crystal  symmetry  case  theory  remark  result
Ta2Ru7Co  #156  -  PET-OMat-S (machine-learned potential)  without LO-TO splitting  highest Γ-point phonon frequency 250 cm-1
Hg2SiTe4  I-42m  -  HSE06  -  ρ_calc 6.432 g cm⁻³; average nearest-neighbor distance ⟨d_NN⟩ 2.611 Å; lattice constant a 6.515 Å; unit cell dimension c 11.43 Å; average distance from the Te site to its first coordination shell 2.517 Å
Fr2Ni2Br3Cl3  #166  -  PBEsol  -  theoretical E_g 0.00 eV
B6NP4As  #156  at 5 GPa  HSE06  -  average volume per atom 10.7 A^3/atom
Mo8Cr  I4/mmm  -  r2SCAN+rVV10  -  near-Fermi-level density of states (DOS, window half-width ≈ 0.2 eV) 0.566 states/eV per atom
MgLi2SnS4  #121  -  r2SCAN-L  -  theoretical minimum direct band gap 2.529 eV
Mn6S4SeTe  #8  on the lattice of Cd6S4SeTe  HSE06  -  total magnetic moment per atom 2.50 μ_B/atom
La3Y2LuO9  P3m1  -2.25% biaxial strain in the (10-10) plane, other dimensions held  HSE06  -  theoretical minimum direct band gap 5.057 eV
Ba2CuAgSb2  #187  +1% uniaxial strain along [11-20]  PET-MAD-S 1.6 (machine-learned potential)  -  average volume per atom 30.8 A^3/atom
Sc4SeTe2  #166  -0.5% biaxial strain in the (11-20) plane  PBEsol  -  lattice constant a 3.812 Å; unit cell dimension c 38.82 Å; ρ_calc 5.219 g cm⁻³; average nearest-neighbor distance ⟨d_NN⟩ 2.797 Å; smallest first-neighbour distance of selenium 2.669 Å; longest Se–X distance (X = first-shell neighbor) 2.678 Å
Mg7Li  P-6m2  -  LDA  -  average volume per atom 21.1 A^3/atom
GeSi2  #164  +1.2% biaxial strain in the (0001) plane  Tersoff (force field)  -  average volume per atom 21.2 A^3/atom